Computed values

Within EAM (force field), MgAg3 (Imm2) (remark: doubtful: it relaxed to a cell whose proportions differ from the given one's by over 8%) is found to have a bulk modulus K of 87 GPa.
Ga₃In₃PAs₅ (P3m1, #156) was studied in PBE, where its bulk modulus K equals 55 GPa.
Within PBEsol, Cd6SeS5 (P31m) is found to have a bulk modulus K of 60 GPa.
Within PBE+D3(BJ), MgNa₄Te₂BrCl (I4mm, #107) is found to have a bulk modulus K of 29 GPa.
Al₂In₃As₂Sb₃ (Imm2, #44) was studied in PET-MAD-S 1.6 (machine-learned potential), where its bulk modulus K equals 52 GPa.
Within SevenNet-l3i5 (machine-learned potential), TaNb7N8 (Pmm2) is found to have a bulk modulus K of 304 GPa.
Within EAM (force field), Cu₃Ni₂ (Immm, #71) is found to have a bulk modulus K of 151 GPa.
Within PBEsol, RuGeO4 (Cmmm) is found to have a bulk modulus K of 243 GPa.